Calculated properties

Formula & System & Functional & Remark & Result \\
\hline
Ge dangling bond (backed by two Si and one Ge) with added NH2 near the interface of SiO2 on relaxed Si0.5Ge0.5(001) & distance from interface 1 into the Si0.5Ge0.5: 0.9 Å & HSE06 & one site in one model; the passivant also bonds to other atoms; its rebonding leaves an atom further out short of a bond; this method missed its lab check & one third of the trace of the 73Ge hyperfine tensor A, atom with the most spin, charge state +1 -95.7 MHz \\
interstitial hydrogen near the interface between HfO2 and Ge(001) & 0.5 Å into the Ge from interface 2, the lower (001) face of Ge against HfO2, bonded to 1 O at charge +1, bonded to 1 O at charge -1 & HSE06 & one site in one model; this method missed its lab check & one third of the trace of the 73Ge hyperfine tensor A, atom with the most spin, charge state 0 -130.1 MHz \\
V_O–H complex near the Ge(001)/Al2O3 interface & 0.4 Å into amorphous Al2O3 from interface 1, the upper Ge(001) face against Al2O3 & HSE06 & one site in one model; its rebonding leaves an atom further out short of a bond; this method missed its lab check & one third of the trace of the 73Ge hyperfine tensor A, atom with the most spin, charge state 0 -133.5 MHz \\